Calculated properties

N on O's site in amorphous In2O3, at an O site originally bonded to In at 2.10 Å, In at 2.18 Å, In at 2.21 Å, In at 2.22 Å
functional: hybrid DFT (HSE06)
remark: a learned potential made the glass; not checked against measurements, and a related check on crystals missed; the RPA puts such levels lower in energy; one site in one model
E_CBM - E(−/+): 0.10 eV

an O vacancy near the interface of amorphous Al2O3 on amorphous InGaZn4O7, 2.6 Å into the amorphous InGaZn4O7 from interface 2, total charge +1, reaction: H in the O vacancy → the vacancy + H on a nearby anion
functional: hybrid DFT (HSE06)
remark: one path at one site in one model; the products have a lower arrangement; not checked against measurements
back-reaction barrier, E_b,rev: 0.49 eV
reaction energy ΔE_r (E_FS − E_IS): 1.07 eV

SiO₂(101) surface (α-cristobalite) bearing 4.9 OH/nm² as single silanols, reaction O-WF5* + Si2H6 → O-WHF4* + SiH2(SiH3)F (ligand swap with a co-reactant; following O-H* + WF6 → O-WF5* + HF; the grafted W is bonded to one O of the surface), 1.63 nm² cell
functional: RPBE//r²SCAN+rVV10
remark: not checked against measurements
adsorption energy prior to reaction, negative for binding: 0.33 eV
energy of the separated products relative to the separated reactants: 0.86 eV
reaction energy ΔE, separated reactants → separated products, at the most favorable site found: 1.00 eV
reaction energy ΔE, separated reactants → adsorbed products (before desorption): 1.00 eV
desorption energy of the volatile product: -0.14 eV

gas-phase reaction Al(dmap)(CH3)2 → Al(dmap) + C2H6, dmap: 1-dimethylamino-2-propoxide
functional: rev-vdW-DF2//PBE0-D3(BJ)
remark: not checked against measurements
enthalpy of reaction at 298 K: 146.4 kJ/mol

amorphous phase of InGaZnO₄ (3 K/ps quench), O atom (bonded to 1 In, 1 Ga and 1 Zn; 2.67 Å from the defect) at interstitial H (charge +1; as a hydroxyl; nearest metals Zn at 2.5 Å, Zn at 2.6 Å, In at 2.7 Å, Zn at 2.9 Å and Zn at 3.0 Å)
functional: DFT (r2SCAN)
remark: not checked against measurements; a learned potential made the glass; without the cell's charged background, about 0.2 eV higher per unit of positive charge; with the core hole its sign may differ
initial-state ΔBE(O 1s) vs. the O mean in the defect-free film: 0.39 eV
initial-state oxygen 1s core-electron binding energy minus that of the same atom without the defect: 0.09 eV

In-Ga-Zn oxide (amorphous, 5:1:6 metal atomic ratio), Zn atom (neighbours O at 1.94, 1.96, 1.98 and 2.06 Å; nearest metal Zn at 2.92 Å; 2.43 Å from the defect) at interstitial H (charge +1; as a hydroxyl; nearest metals Zn at 2.4 Å, Zn at 2.5 Å, In at 2.5 Å, Zn at 2.5 Å and Ga at 2.6 Å)
functional: DFT (r2SCAN)
remark: not checked against measurements; a learned potential made the glass; without the cell's charged background, about 0.2 eV higher per unit of positive charge; with the core hole its sign may differ
initial-state ΔBE(Zn 1s) vs. the Zn mean in the defect-free film: 0.32 eV
initial-state zinc 1s core-electron binding energy minus that of the same atom without the defect: 0.41 eV

C at the Σ11 (113)[1-10] symmetric tilt grain boundary in fcc Ir, interstitial, 2.72 solute atoms per nm²
functional: PBEsol + Landauer transport
remark: the same calculation in r2SCAN missed its lab check on pure metals' clean boundaries
solute-induced increase in specific grain boundary resistance: 0.062 fΩ m²
area-normalized resistance: 0.343 fΩ m²
mean electron reflectivity: 41.2 %
Landauer conductance divided by cross-sectional area: 1.203 ×10¹⁵ S/m²

wurtzite-structure GaN, (0001) film at 0% biaxial strain, uniform polarization reversal through the layered hexagonal structure
functional: r²SCAN+rVV10
remark: this method missed its lab check; real films switch at far lower fields
forward-switching intrinsic E_c, from the steepest gradient of the energy–polarization path: 47.4 MV/cm
backward intrinsic coercive field (maximum-slope estimate from the switching path): 47.4 MV/cm

a shorted capacitor of polar (Pca21) ZrO2 (001) between Ni-ended NiSi2(001) electrodes, 8 cation planes thick, fluorite-type NiSi2 strained to fit the film, abrupt single-domain model, polarization counted from cubic fluorite, planes counted from the interface that the polarization points away from
functional: r²SCAN+rVV10
remark: not checked against measurements; the electrode is strained by up to 5.8%
layer-averaged cation Bader charge (cation layer 1): 2.62 e
layer-averaged cation Bader charge (cation layer 2): 2.68 e
layer-averaged cation Bader charge (cation layer 3): 2.68 e
layer-averaged cation Bader charge (cation layer 4): 2.68 e
layer-averaged cation Bader charge (cation layer 5): 2.68 e
layer-averaged cation Bader charge (cation layer 6): 2.69 e

hydroxyl-terminated α-Al₂O₃(0001) at a bridging OH coverage of 15.3 nm⁻², surface O atom (bonded to 2 Al, and to Mo of the adsorbate; accepting an H bond from O; 0.1 Å above the adsorbate-free surface's top heavy atom) beside the adsorbed product of the step O-H* + Mo(NtBu)2(NMe2)2 → O-Mo(NtBu)2(NMe2)* + HNMe2, coverage 0.73 per nm²
functional: r²SCAN+rVV10
remark: the product may have lower forms
d_min(O–Al): 1.85 Å
maximum O–Al bond length: 2.00 Å
O–Mo bond length to the adsorbate: 1.90 Å
H-to-acceptor distance in the hydrogen bond received from oxygen: 2.23 Å

the gas-phase reaction AlH2(OMe) → AlH(OMe) + H
functional: CCSD(T)//PBE0-D3(BJ)
remark: not checked against measurements
bond strength as the dissociation enthalpy at T = 298 K: 355.5 kJ/mol

the gas-phase dissociation GaCl2(Me-amd)⁻ (rearranged) → GaCl2⁻ + Me-amd, Me-amd: N,N'-dimethylacetamidinato
functional: ωB97M-V//ωB97X-D3(BJ)
remark: not checked against measurements
D(0 K): 1.39 eV

lattice diffusion of Mo in Mo
functional: DFT (PBEsol)
remark: the same calculation in r2SCAN missed its lab check
migration barrier of the Mo vacancy: 1.25 eV
migration barrier of the Mo self-interstitial: 0.05 eV

rutile-phase TiO₂ containing 2 Ga in place of Ti and 1 vacant O site per 8 formula units, lowest arrangement found, (110) film clamped to the lattice of IrO2, space group P1, the ideal rutile cell's axes a ≤ b
functional: r²SCAN+rVV10
remark: not checked against measurements; for one orientation of the dopants; undoped rutile TiO2 comes out much too soft; includes local shifts around the defects
mean polar off-centring of titanium along the a axis: 0.105 Å
average Ti polar off-centering along b: 0.047 Å
mean Ti polar displacement along the c axis: 0.086 Å

the fcc Ir(111) / δ-Ni2Si(010) junction, listed from the bottom up, matched at 11:2 surface cells, strained by up to 2%, each crystal's close-packed rows turned from the last one's by 1°
functional: DFT (r2SCAN)
remark: an idealized interface
net Bader charge per unit area of the lower Ir: -4.4 e/nm²
net Bader charge per unit area of the upper Ni₂Si: 4.4 e/nm²

gas-phase dissociative electron attachment e⁻ + Si(allyl)Cl3 → SiCl3⁻ + allyl
functional: r²SCAN-D4//ωB97X-D3(BJ)
remark: not checked against measurements
thermochemical threshold at 0 K: 0.20 eV

La-substituted AlN (layered hexagonal, no buckling allowed, 16.7 cation% La in total, packed plane by plane into adjoining basal planes), stress-free, Al40La8N48 cell
functional: r²SCAN+rVV10
volume per cation: 23.58 Å3
ratio of lattice constants c/a: 1.314

S⁻ production by DEA to gas-phase PS₂ with PS as the neutral fragment
functional: ωB97M-V//ωB97X-D3(BJ)
remark: not checked against measurements
thermochemical threshold at 0 K: 1.01 eV

gas-phase protolysis Pt(CH3)3Cp + HCl → Pt(CH3)2CpCl + CH4
functional: PW6B95-D3(BJ)//ωB97X-D3(BJ)
remark: the same calculation in ωB97M-V missed its lab check on transition metals' reaction enthalpies
ΔH_rxn at 298 K: -76.9 kJ/mol

beta-silicon nitride, zinc atom occupying a silicon lattice site, charge 0, spin 1, about Cs symmetry, nucleus: Zn with 4 N at 1.89 to 1.99 Å, part of the defect, 1.95 Å from the atom with the most spin
functional: PBEsol on HSE06 geometries
Voronoi spin population of the atom: 0.042 electrons

Ga substitutional at the Te site of freestanding single-layer GaTe
functional: dielectric-dependent range-separated hybrid r²SCAN
maximum stable charge state: 1 e
minimum stable defect charge q_min: -1 e

C-doped t-Hf₀.₅Zr₀.₅O₂ (P42/nmc, 3.12% C on cation sites), stress-free, one quasi-random Zr16Hf15CO64 cell
functional: DFT (r2SCAN)
remark: the same calculation in r2SCAN+rVV10 missed its lab check; the tetragonal cell is distorted, and is tetragonal only on average
mean static dielectric constant at fixed strain: 34.7
smallest principal static relative permittivity, strain-clamped: 20.2
middle principal static relative permittivity at fixed strain: 36.8
largest principal static dielectric constant at fixed strain: 47.2

a shorted capacitor of polar (Pca21) Hf0.5Zr0.5O2 (001) between Ta-ended TaN(111) electrodes, 6 cation planes thick, ordered alloy, rock-salt TaN strained to fit the film, abrupt single-domain model, polarization counted from cubic fluorite, planes counted from the interface that the polarization points away from
functional: r²SCAN+rVV10
remark: not checked against measurements; an electrode reconstructed
layer-averaged cation Bader charge (cation layer 1): 2.33 e
layer-averaged cation Bader charge (cation layer 2): 2.66 e
layer-averaged cation Bader charge (cation layer 3): 2.67 e
layer-averaged cation Bader charge (cation layer 4): 2.67 e
layer-averaged cation Bader charge (cation layer 5): 2.66 e
layer-averaged cation Bader charge (cation layer 6): 2.15 e

fcc copper, vacancy-mediated aluminum diffusion on the copper sublattice, path: the lowest for long-range travel
functional: DFT (r2SCAN)
remark: a rival form or path lies close; the same calculation in PBEsol missed its lab check
lowest principal component of the activation elastic dipole tensor, transition state minus the orientation average of the ground state (positive if the crystal expands): -0.6 eV
intermediate principal component of the activation elastic dipole, saddle point minus orientation-averaged ground state (positive if it expands the crystal): -0.1 eV
maximum eigenvalue of the elastic dipole difference P_saddle − ⟨P_gs⟩, with ⟨ ⟩ the average over orientations (positive = expansive): 5.8 eV